Computed values

At the B3PW91 level, Pb3Zn3Se5Te (space group P3m1) shows a theoretical energy band gap of 1.64 eV. At the DFT (r2SCAN) level, W3Ge4Si2 (space group C222) shows a theoretical energy band gap of 0.00 eV. According to r2SCAN+rVV10, LiPtGa2 (space group Fm-3m) has a theoretical energy band gap of 0.00 eV. At the hybrid DFT (HSE06) level, Ca5Mg (space group P-62m) shows a theoretical energy band gap of 0.00 eV.